{"formula": "ScInAlGaO6", "sg": "R3", "xc": "WC", "heat of formation [eV per atom]": -2.5}
{"formula": "rhombohedral ordered MnSe₀.₅Te₀.₅", "sg": "R3m", "xc": "PET-OMat-S (machine-learned potential)", "remark": "not the ground state", "heat of formation [eV per atom]": -0.2}
{"formula": "orthorhombic PdNiSi₂", "sg": "Pmm2", "xc": "PBEsol", "heat of formation [eV per atom]": -0.5}
{"formula": "monoclinic Al₆Ga₂Te₃Se₅", "sg": "Pm", "xc": "LDA", "remark": "doubtful: it includes the strain energy of another functional's geometry", "heat of formation [eV per atom]": -0.5}
{"formula": "normal spinel MgIn₂S₄", "xc": "PBEsol+D3(BJ)", "heat of formation [eV per atom]": -1.0}
{"formula": "tetragonal ZrSnO₄", "sg": "I4₁/amd", "xc": "LAK", "remark": "doubtful: it includes the strain energy of another functional's geometry", "heat of formation [eV per atom]": -2.7}
{"formula": "rock-salt TaC", "sg": "Fm-3m", "measured": "formation enthalpy -143.6 kJ/mol, or -0.7442 eV/atom (298 K)", "xc": "MS2", "remark": "doubtful: it includes the strain energy of another functional's geometry", "heat of formation [eV per atom]": -0.6}
{"formula": "Ta5NbC6", "sg": "Pmmm", "xc": "PET-OMat-S (machine-learned potential)", "heat of formation [eV per atom]": -0.6}
{"formula": "Ga4AlAs3PSb", "sg": "Cm", "xc": "SevenNet-l3i5 (machine-learned potential)", "heat of formation [eV per atom]": -0.3}
{"formula": "monoclinic In₂GaAl₃Sb₆", "sg": "Cm", "xc": "optB88-vdW", "heat of formation [eV per atom]": -0.2}
{"formula": "orthorhombic TiGeSi", "sg": "F222", "xc": "PBEsol", "remark": "doubtful: it includes the strain energy of another functional's geometry", "heat of formation [eV per atom]": -0.6}
{"formula": "Au6AsPS6", "sg": "R3", "xc": "r2SCAN", "remark": "doubtful: it includes the strain energy of another functional's geometry", "heat of formation [eV per atom]": -0.1}